Calculations on tetragonal Sr8Ca in I4/mmm with PET-OMat-S (machine-learned potential) yield a Hill-averaged shear modulus GH of 5.64 GPa, an aggregate Young's modulus Y (VRH) of 14.61 GPa, an elastic tensor component C11 of 23.35 GPa, an elastic tensor component C12 of 1.97 GPa, an elastic tensor component C13 of 10.50 GPa and an elastic tensor component C33 of 14.48 GPa.
With PET-OMat-S (machine-learned potential), we obtain for the hexagonal Ti3Ni3Ge2Si (10-10) surface in P-62m (slab thickness = 21.3 Å) a γ_surf of 2.05 J/m².